Simulation summary

According to DFT (r2SCAN), CuCo₇Fe [R3] has a density of 8.80 g/cm³, a cohesive energy of 4.62 eV/atom and a states at Fermi level of 0.798 per eV per atom.